Calculated properties

compound  case  functional  remark  distance from the H solute to the nearest Si atom [Å]  distance from the H solute to the nearest Ti atom [Å]  net atomic charge of the H solute (Bader) [e]  atomic magnetic moment of the H solute, Hirshfeld partitioning [μ_B]  H solute Voronoi volume [Å³]
interstitial H at the coincidence interface of C54 TiSi2(001) with two sheets of graphene  most stable site, one solute atom per 0.59 nm², matched at 1:4 surface cells, rotated by 0.1°, graphene strained by -2.8% and -3.4%, with a the shortest axis and c the longest  r²SCAN+rVV10  an idealized interface, with no sites tried inside the graphene  1.56  2.01  -0.70  0.00  14.2